Calculated properties

Ca2PtNiN [P4/mmm], Sn substituting for Pt, 1 in 6 by PBEsol+DMFT -> largest local d moment surviving at long times in the paramagnet 0.164 μB, instantaneous d-shell moment (maximum over sites) 0.997 μB
L12 VCo3 by PBEsol+DMFT -> largest local d moment surviving at long times in the paramagnet 0.208 μB, instantaneous d-shell moment (maximum over sites) 1.844 μB
trigonal Ti3Se5Te [P31m] by PBEsol+DMFT -> largest local d moment surviving at long times in the paramagnet 0.069 μB, instantaneous d-shell moment (maximum over sites) 1.483 μB, quasiparticle mass enhancement factor m*/m_b 1.113
Ru5Ir6Co [Immm] by PBEsol+DMFT -> largest local d moment surviving at long times in the paramagnet 0.509 μB, instantaneous d-shell moment (maximum over sites) 1.599 μB, quasiparticle mass enhancement factor m*/m_b 1.232
monoclinic Y2Cu2O5 (yttrium copper oxide) [C2/m], (010)-oriented surface, 3.9 Å thin film by PBEsol+DMFT -> largest local d moment surviving at long times in the paramagnet 0.786 μB, instantaneous d-shell moment (maximum over sites) 0.925 μB
trigonal NiCuIn3 intermetallic [P3m1], Ge replacing In (GeIn) (next to 3 Cu, 6 In and 2 Ni), substituted fraction x = 1/18 by PBEsol+DMFT -> largest local d moment surviving at long times in the paramagnet 0.048 μB, instantaneous d-shell moment (maximum over sites) 0.946 μB
cubic Hf4Co7Ge6 (hafnium cobalt germanide) [Im-3m], Sb replacing Co (SbCo) (6-fold site), substituted fraction x = 1/14 by PBEsol+DMFT -> largest local d moment surviving at long times in the paramagnet 0.238 μB, instantaneous d-shell moment (maximum over sites) 1.423 μB
cubic Co3CdN (cobalt cadmium nitride) [Pm-3m] by PBEsol+DMFT -> largest local d moment surviving at long times in the paramagnet 0.723 μB, instantaneous d-shell moment (maximum over sites) 1.525 μB